DFT results

ordered Ga$_{0.5}$Al$_{0.5}$Sb (P$\bar{4}$m2, tetragonal), As$_{Ga}$, ordered alloy / DD-RSH-CAM / closest arsenic–antimony distance, charge state +2 2.68 Å / off-center distance of the As dopant, charge state +2 0.01 Å / closest arsenic–antimony distance, charge state +1 2.72 Å / off-center distance of the As dopant, charge state +1 0.01 Å / closest arsenic–antimony distance, charge state 0 2.75 Å / off-center distance of the As dopant, charge state 0 0.04 Å